{"formula": "O vacancy with 2 N in place of 2 O beside it near the interface of monoclinic HfO2(001) on amorphous SiO2", "case": "z = 0.2 Å into m-HfO2, with z = 0 at interface 1", "xc": "DFT-HSE06", "remark": "one site in one model; a metastable level; involves a charge at which two N have bonded as N2 or its anion; a nearby site is lower; a lower state of another sort isn't counted; the defect moves or rebonds away from this site; includes a wider rearrangement of the stack; this method missed its lab check", "Fermi level above the monoclinic HfO2 VBM at which charge states +4 and +3 have equal formation energy [eV]": 1.98}